Calculated properties

Within rev-vdW-DF2, a 3-atom Co cluster on the bare InP(110) surface (most stable structure found, including reactions with the surface) (remark: the same calculation in r2SCAN+rVV10 missed its lab check; may include a change of the surface itself; an atom lies within the surface; it reacts with the surface, and a lower structure may well be missing) is found to have an energy per atom relative to the bulk metal of 0.65 eV.
a 6-atom Ru nanocluster on the CH3-capped Si(111) surface, one CH3 per top Si atom (most stable structure located, not reacted with the substrate) was studied in PBEsol (remark: the same calculation in r2SCAN+rVV10 missed its lab check; may include a change of the surface itself; an atom lies within the surface; the lowest form lies wholly beneath the top layer; the flat form isn't level), where its energy per atom relative to the bulk metal equals 0.23 eV, its E_bind per atom, free-atom reference (positive = stable) equals 7.54 eV, its binding energy relative to separate adsorbed clusters of 4 and 2 atoms (positive if bound) equals 2.70 eV and its binding energy relative to separate adsorbed clusters of 3 and 3 atoms (positive if bound) equals 3.26 eV.
Within RPBE, Pd_6 cluster on the clean distorted cubic TaN(100) surface (most stable structure located, not reacted with the substrate) (remark: the same calculation in r2SCAN+rVV10 missed its lab check; rests on an intact structure that is metastable against reacting with the surface; this method wrongly makes the bulk metal magnetic; a soft, vacancy-free slab, unlike the real crystal) is found to have an energy per atom relative to the bulk metal of 0.15 eV.
Within rev-vdW-DF2, Nb_3 on clean β-Si3N4(0001) (most stable structure located, not reacted with the substrate) (remark: the same calculation in r2SCAN+rVV10 missed its lab check; a much lower form may have been missed; the surface is metastable, as it has a lower form) is found to have an energy per atom relative to the bulk metal of 0.29 eV.
Fe2 cluster on defective freestanding 1L-MoS2, with 1 of every 16 top-face S atoms missing (most stable structure located, not reacted with the substrate) was studied in rev-vdW-DF2 (remark: the same calculation in r2SCAN+rVV10 missed its lab check; its magnetic state differs between methods), where its energy per atom relative to the bulk metal equals 1.58 eV and its E_bind per atom, free-atom reference (positive = stable) equals 3.45 eV.
Within r²SCAN+rVV10, a 3-atom Re cluster on the bare, p(2×2)-reconstructed Ge(100) surface with buckled dimers (most stable structure found, including reactions with the surface) (remark: this method missed its lab check; may include a change of the surface itself; an atom lies within the surface; the lowest form lies wholly beneath the top layer; it reacts with the surface, and a lower structure may well be missing) is found to have an energy per atom relative to the bulk metal of 1.29 eV and an E_bind per atom, free-atom reference (positive = stable) of 6.67 eV.